Al7Mn3Sc3Si5 in P6_3/mmc | r2SCAN | density 3.95 g/cm³ | cohesive energy 4.37 eV/atom | states at Fermi level 0.139 per eV per atom
Sc6Si in R-3 | r2SCAN | density 2.89 g/cm³ | cohesive energy 4.17 eV/atom | states at Fermi level 0.303 per eV per atom
Cr4Nb2C3 in P4/nmm | r2SCAN | density 6.80 g/cm³ | energy above competing phases 77 meV/atom | cohesive energy 5.73 eV/atom | states at Fermi level 0.31 per eV per atom
HfNbNi2 in P21/m | r2SCAN | density 10.62 g/cm³ | energy above competing phases 72 meV/atom | cohesive energy 5.83 eV/atom | states at Fermi level 0.82 per eV per atom
manganese arsenide (MnAs) in P2_13, NSP calculation | r2SCAN | density 8.32 g/cm³ | cohesive energy 2.88 eV/atom; vs measured: MnAs (P63/mmc): density 6.18 g/cm³
Al2MnCaO6 in R-3m | r²SCAN+U | density 3.50 g/cm³ | energy above competing phases 286 meV/atom | states at Fermi level 0.19 per eV per atom
AuCuGeSe3 in P2_1/c | r²SCAN+rVV10 | density 6.90 g/cm³ | energy above competing phases 40 meV/atom | cohesive energy 3.56 eV/atom
MnTi3N in Pm-3m | r2SCAN | density 5.07 g/cm³ | energy above competing phases 37 meV/atom | cohesive energy 5.30 eV/atom | states at Fermi level 0.52 per eV per atom
ZrRhAlO5 in Pc | r2SCAN | density 6.05 g/cm³ | energy above competing phases 52 meV/atom | cohesive energy 6.29 eV/atom
Mn4CN in P-6m2 | r2SCAN | density 6.22 g/cm³ | energy above competing phases 200 meV/atom | cohesive energy 4.31 eV/atom | states at Fermi level 0.46 per eV per atom
GaC3 in R-3m | r2SCAN | density 4.84 g/cm³ | cohesive energy 6.10 eV/atom | states at Fermi level 0.008 per eV per atom
NbGa3B2 in P-1 | r2SCAN | density 6.22 g/cm³ | energy above competing phases 70 meV/atom | cohesive energy 4.86 eV/atom | states at Fermi level 0.24 per eV per atom
Zr5Mg2O12 in P-1 | r2SCAN | density 5.20 g/cm³ | energy above competing phases 44 meV/atom | cohesive energy 7.01 eV/atom
VInTe3 in P2_1/m | r²SCAN+rVV10 | density 6.07 g/cm³ | energy above competing phases 24 meV/atom | cohesive energy 3.50 eV/atom
Mn4Nb3ZrSi4 in P-62m | LDA | density 7.24 g/cm³ | energy above competing phases 14 meV/atom | states at Fermi level 0.55 per eV per atom
InRuO3 in Cmcm | r2SCAN | density 8.14 g/cm³ | energy above competing phases 214 meV/atom | cohesive energy 4.69 eV/atom